First-principles data

formula & space group & case & functional & remark & result \\
\hline
LuAgSn & P31m & Ga substituting for Sn (next to 3 Ag and 6 Lu), 1 in 9 & PET-MAD-S 1.6 (machine-learned potential) & - & ΔE$_{sub}$ 0.03 eV \\
CaIrSr$_{2}$ & Pnma & - & PET-OMat-S (machine-learned potential) & without LO-TO splitting & maximum zone-center phonon frequency (no LO-TO splitting) 204 1/cm \\
U3O8 & P-62m & (10-10) surface, 11.7 Å film & DFT-PBEsol & - & magnetization M 0.18 μB/atom \\
YNi4As2 & P42/mnm & (001) surface, 9.3 Å film & SOGGA & - & D(E) averaged from about 0.2 eV below to about 0.2 eV above E$_{F}$ 0.866 states/eV per atom \\